formula & method & closest atomic contact across the interface [Å] & interface dipole [eV] \\
\hline
Nb(110) grown on Sc₂S₃(001) & r2SCAN+rVV10 & 2.52 & 0.377 \\